Simulation summary

interfacial Ta in the Ir(111)/SiO2(0001) coincidence interface (crystalline SiO2, α-quartz structure, O-terminated), one solute atom per 0.83 nm², matched at 13:4 surface cells, rotated by 13.9°, SiO2 strained by -0.4% and -0.4% / DFT-r2SCAN (remark: not checked against measurements; an idealized interface, with no sites tried inside the SiO2; the partner has distorted; may depend strongly on the coverage; the fracture surfaces are metastable; the bare oxygen-rich face may have a lower form) / E_seg^FS, solute from a bulk substitutional site in Ir to the Ir fracture surface (negative = binding): -0.56 eV
Ti segregant at the N-terminated Ir(111)/TiN(111) coincidence interface, one solute atom per 1.02 nm², matched at 16:13 surface cells, rotated by 13.9°, TiN strained by 0.8% and 0.8% / DFT-r2SCAN (remark: not checked against measurements; an idealized interface, with no sites tried inside the TiN) / free-surface segregation energy of a solute from a substitutional site in bulk Ir to the TiN fracture surface (negative if bound): -0.72 eV